DFT results

At the DFT (PBEsol) level, orthorhombic KLaSn₂O₆ [Amm2] (+2% biaxial strain in the (010) plane) shows a computed band gap of 0.58 eV.

At the RPBE level, Sc2Al3In3O12 [R3] shows a mean electron mass of 0.35 electron masses.

At the DFT (r2SCAN) level, PdNi3Si4 [Pm] (+3.6% uniaxial strain along [001], other dimensions held) shows a mean distance to the nearest neighbour of 2.327 Å, a shortest distance from Ni to its first shell of neighbours of 2.259 Å and a longest distance from Ni to its first shell of neighbours of 2.866 Å.

According to DFT (PBE), cubic LiRhAl₂ [Fm3̄m] has a density of states within about 0.2 eV of the Fermi level of 0.378 states/eV per atom, a mean Fermi velocity of 8.116 10⁵ m/s, a shear modulus (Hill average) of 59.11 GPa, a Young's modulus (Hill average) of 152.1 GPa, an elastic constant C11 of 153.3 GPa and an elastic constant C12 of 101.1 GPa.

At the PW91 level, rock-salt PbSe [Fm-3m] (+0.8% biaxial strain in the (001) plane) shows a hole mass (harmonic mean over directions) of 0.133 m_e, an energy relative to the unstrained cell of 1.471 meV/atom and a mean in-plane stress, positive in tension of 0.994 GPa. When unstrained PbSe (Fm-3m) is measured, the hole mass is 0.34 m_e (300 K).

According to HSE06@PBE, monoclinic SiGeN₂O [P2₁] (+2% biaxial strain in the (100) plane, other dimensions held) has a computed band gap of 5.01 eV.

According to DFT (PBEsol), hexagonal WMo₃N₄ [P6̄m2] has a density of states within about 0.2 eV of the Fermi level of 0.360 states/eV per atom.

At the PET-OMat-S (machine-learned potential) level, CaF2 [Fm-3m] (-1% biaxial strain in the (001) plane) shows an energy relative to the unstrained cell of 1.554 meV/atom and a mean in-plane stress, positive in tension of -1.800 GPa.